Crystal	Symmetry	Case	Theory	Remark	Result
W vacancy in a stack of orthorhombic Hf0.5Zr0.5O2 between W(001) electrodes	-	outermost electrode layer at interface 1, site coordinated by 2 Hf + 8 W, 7.5×10¹³ cm⁻²	r2SCAN	one site in one model; the defect moves or rebonds away from this site; not checked against measurements	formation energy at the electrode's Fermi level (against bcc W) 0.78 eV
bare Cu(111)	-	reaction [C5H7O2]* + Zr(NMe2)4 → NMe2* + [C5H7O2]Zr(NMe2)3* (Zr(NMe2)4 = tetrakis(dimethylamido)zirconium) at a full inhibitor layer of acetylacetone (enol) (bound by Hacac → C5H7O2* + ½ H2; 2.7 per nm²), less one molecule per cell,, 1.48 nm² cell, gas at 10 Pa	transition-state theory on optB88-vdW//r2SCAN+rVV10	not checked against measurements; a product has no bond to the surface, and might desorb; from a constrained structure, not a true saddle; the product can fall back, so it assumes a further step that takes 1 s; with estimated vibrations	log10 of the net rate per site in s⁻¹, ignoring competing reactions (150 °C) 4.2; log10 of the net rate per site in s⁻¹, ignoring competing reactions (250 °C) 2.9; log10 of the net rate per site in s⁻¹, ignoring competing reactions (350 °C) -0.3
the aqueous cleavage of the Si-Ge bond of SiH(GeH3)2-GeH3 (a cluster model of SiGe) by HF	-	3 further explicit waters, etchant at 1 mol/L, associative path	ωB97M-V/C-PCM//B3LYP-D4	this method missed its lab check	Gibbs energy of the reactant complex relative to the separated reactants (25 °C) 42.8 kJ/mol; Gibbs energy of the first intermediate relative to the separated reactants (adduct, 25 °C) 101.4 kJ/mol; Gibbs energy of the second transition state relative to the separated reactants (Si-Ge breaks and H transfer, 25 °C) 124.8 kJ/mol; Gibbs energy of the second intermediate relative to the separated reactants (with the bond broken and a new group on the center, 25 °C) 111.6 kJ/mol; Gibbs energy of the product complex relative to the separated reactants (25 °C) -22.5 kJ/mol
clean cubic TaN(100) in a distorted geometry	-	surface Ta atom (bonded to H and 5 N, and to B of the adsorbate; 0.6 Å below the adsorbate-free surface's top heavy atom; one of 2 alike) beside reacted B2H6 (rearranged), adsorbed at an areal density of 0.65/nm²	PBEsol ΔSCF on r2SCAN+rVV10 geometries	its lab check passed, but had no case like this; the thin slab distorts; the surface is metastable, as it has a lower form; the slab is probably too thin, so it may be 0.4 eV off; other products may be lower	core-level Ta 4f7/2 binding-energy shift (relative to the substrate's own line) -0.29 eV
Si(001)-(2×1)-H surface with the in-plane lattice strained +3.0% from its unstrained value	-	neutral Sb atom on Si's site, 2.51 nm² surface cell	rev-vdW-DF2//r2SCAN+rVV10	r2SCAN+rVV10 missed its lab check	segregation energy from the ninth atomic layer to the sixth atomic layer (negative if favourable) -0.02 eV; segregation energy from the ninth atomic layer to the top atomic layer, with that site's H gone to the gas as ½ H2 (negative if favourable) -1.02 eV
Cd1 S1	P6$_{3}$mc	slip by 1/3[2$\bar{1}$$\bar{1}$0] on the (0001) plane, shuffle set	r2SCAN	-	slip vector length 4.164 Å
OH-covered wurtzite CoO(0001) (5.7 bridging OH/nm²) as a model for the native oxide on Co	-	reaction MoCl5 → MoCl5* (between the inhibitors) at a full inhibitor layer of acetic acid (bound by AcOH + OH* → C2H3O2* + H2O; 5.7 per nm²), less one molecule per cell,, 1.40 nm² slab cell, gas phase at 10 Pa	transition-state theory on HSE06-D3(BJ)//r2SCAN+rVV10	not checked against measurements; from a constrained structure, not a true saddle; its electronic state is in doubt; the top may be a constrained point on the way into the layer; with estimated vibrations	log10 of the rate constant of the reaction from the adsorbed state in s⁻¹ (400 °C) 9.2
gaseous Ni(CO)3(NH3)	-	name: amminetricarbonylnickel	ωB97M-V without VV10//ωB97X-D3(BJ)	not checked against measurements	mean static electronic polarizability 12.8 Å³
N in place of one Ir atom 3.8 Å below the Ir(100) surface	-	N relaxes off the site	rev-vdW-DF2	the real surface reconstructs, unlike this one	height of N above the clean surface's top atoms -3.17 Å; displacement of N from the lattice site 1.04 Å; distance from N to the nearest Ir 1.99 Å; Bader charge of N -0.69 e; largest displacement of a host atom 0.06 Å
S substituting for Co at the Σ9 (221)[1-10] symmetric tilt grain boundary in fluorite CoSi2	-	1 solute atom per 1.27 nm²	r2SCAN	not checked against measurements	segregation energy from a substitutional site in bulk CoSi2 (negative if bound) (most stable site) 0.02 eV
SiClF* → SiCl* + F* on the Si-terminated NiSi$_{2}$(111) surface	-	-	rev-vdW-DF2	-	F-Si distance in the transition state (breaking bond) 2.08 Å; magnitude of the transition state's imaginary frequency (rigid slab) 157 cm-1; net Bader charge on the adsorbate in the transition state -0.61 e; zero-point correction to the forward barrier -0.03 eV
dissociation of adsorbed SiHF$_{2}$ into adsorbed SiF$_{2}$ and H on the Co/Si-terminated CoSi(100) surface	-	-	RPBE//rev-vdW-DF2	not checked against measurements	reaction energy (each species adsorbed separately) 0.09 eV
clean W(110) surface	-	reaction Mo(NtBu)2(NMe2)2 → Mo(NtBu)2(NMe2)* + NMe2* (Mo(NtBu)2(NMe2)2 = bis(tert-butylimido)bis(dimethylamido)molybdenum) at a full inhibitor layer of butylphosphonic acid (bound by BuPO3H2 → PC4H10O3* + ½ H2; 5.4 per nm²), less one molecule per cell,, 1.48 nm² slab cell, gas phase at 10 Pa	transition-state theory on r2SCAN+rVV10	not checked against measurements; from a constrained structure, not a true saddle; its electronic state is in doubt; the final products' energy is unknown; the inhibitors move aside, over an unknown barrier; the reference layer relaxed to a lower form; with estimated vibrations	log10 of the net rate per site in s⁻¹, ignoring competing reactions (150 °C) -110.9; log10 of the net rate per site in s⁻¹, ignoring competing reactions (250 °C) -91.0; log10 of the net rate per site in s⁻¹, ignoring competing reactions (350 °C) -77.4
bare TiN(100) surface	-	reaction Mo(C6H6)2 → C12H11Mo* + H* (by C-H scission, with the H going to the surface's N), 1.16 nm² supercell	r2SCAN+rVV10	-	Bader charge of the reacting Ti atom at the transition state 1.88 e; Bader charge of the reacting N atom at the transition state -1.74 e; Bader charge of the reacting C atom at the transition state -0.44 e; Bader charge of the reacting H atom at the transition state 0.34 e
threefold-coordinated C atom on a top-layer Si site (three C neighbors, one dangling bond) near the polar 4H-SiC/SiO$_{2}$ interface in model 4	-	0.9 Å into the 4H-SiC from interface 1, the Si face, (0001), of 4H-SiC against SiO2, total charge 0, reaction: C-H + H′2 → C-H′ + HH′	RPBE + transition-state theory with a kT/h prefactor	one path at one site in one model; the same calculation in HSE06 missed its lab check	log10 of the zero-point-corrected forward rate per second (at 125 °C) -36.7; log10 of the zero-point-corrected forward rate per second (at 400 °C) -16.2; log10 of the zero-point-corrected reverse rate per second (at 125 °C) -36.7; log10 of the zero-point-corrected reverse rate per second (at 400 °C) -16.2
the gas-phase dissociation TaMeCl4 → TaCl4 + CH3	-	-	r2SCAN-D4//ωB97X-D3(BJ)	not checked against measurements	bond dissociation energy at 0 K 2.26 eV
amorphous SiO$_{2}$ surface bearing 4.1 OH per square nanometre	-	etch step (*O)3SiF + HF(g) → (*O)2SiF2 + *OH (HF breaking the Si-O back bond, with a neighbouring group of the surface as the proton's relay), site with one Si atom initially bonded to one F (1.59 Å) and three O (1.60, 1.63, 1.63 Å), 1.45 nm² surface cell	RPBE//r2SCAN+rVV10	not checked against measurements; one patch of a glass that a learned potential made; one site of one small amorphous model; the reference surface relaxed to a lower form; the surface is metastable, as it has a lower form	adsorption energy before reaction (negative if bound) -0.29 eV; reaction energy (from the separated reactants to the product) -1.21 eV; reaction energy (from the separated reactants to the product, at the best site found) -1.30 eV
loss of I from Al(CH$_{3}$CH(CH$_{2}$)CH$_{3}$)I* forming Al(CH$_{3}$CH(CH$_{2}$)CH$_{3}$)* and I* over Al$_{3}$Ti(110) (Al-terminated)	-	-	harmonic transition-state theory on RPBE//rev-vdW-DF2	-	log10 of the forward rate constant in s⁻¹ (200 °C) 11.0; log10 of the forward rate constant in s⁻¹ (300 °C) 11.2; log10 of the forward rate constant in s⁻¹ (400 °C) 11.4; log10 of the backward rate constant in s⁻¹ (300 °C, per site at unit coverages) 11.4
an isolated pair of neutral Ca and Sb atoms	-	lowest electronic state found, relative to the separate atoms	scalar-relativistic PBE0	not checked against measurements	interaction energy (1.2 Å apart) 80.44 eV; interaction energy (1.3 Å apart) 55.20 eV; interaction energy (1.4 Å apart) 37.54 eV; interaction energy (1.5 Å apart) 25.65 eV; interaction energy (1.6 Å apart) 17.63 eV; interaction energy (1.8 Å apart) 8.268 eV
one Ni atom on free-standing monolayer h-BN with a single B vacancy, at 2% biaxial tension	-	-	r2SCAN+rVV10	this method missed its lab check	binding energy (at its deepest site, against the free atom, positive if bound) 8.06 eV; energy relative to the free atom (at the transition state for passing through) -7.31 eV; energy relative to bulk Ni (at its deepest site) -3.21 eV; energy relative to bulk Ni (at the transition state for passing through) -2.47 eV; energy relative to an adatom on the pristine sheet (at its deepest site) -7.25 eV; energy relative to an adatom on the pristine sheet (at the transition state for passing through) -6.51 eV
amorphous indium gallium oxide with an atomic In:Ga ratio of 3:1	-	Ga atom (bonded to 6 O at 1.92 to 2.25 Å), non-defective cell, melt-quench realization 4	HSE06 on r2SCAN geometries	such values missed their lab check; a learned potential made the glass; the sign means little, as η is near 1	quadrupole coupling C_Q of ⁷¹Ga -8.3 MHz
Si dangling bond back-bonded to three N atoms near the interface of Si$_{3}$N$_{4}$ on the polar faces of GaN	-	1.0 Å into the amorphous Si3N4 from interface 2, the N face, (000-1), of GaN against Si3N4, total charge 0, reaction: Si• + H2 → Si-H + H	r2SCAN	one path at one site in one model; not checked against measurements	forward barrier 0.56 eV
Ga1 In1 O4 Zn1	P2/m	chromium dopant on a gallium site, ordered-cation model, N↑ − N↓ equivalent to 2 μB at q = +1 and 3 μB at q = 0	DD-r2SCAN	such values missed their lab check	emission width at 0 K (hole capture at charge 0) 0.53 eV
Hf$_{0.5}$Zr$_{0.5}$O$_{2}$ + 12.5 at.% Sm (cation basis), orthorhombic Pbca, antipolar, with 3.12% of O sites empty to balance the dopant charge	-	zero external stress, random alloy modelled by one Hf$_{14}$Zr$_{14}$Sm$_{4}$O$_{62}$ SQS	LDA	not checked against measurements; the polar phase is strongly distorted	energy relative to the polar Pca21 phase 3.2 meV per formula unit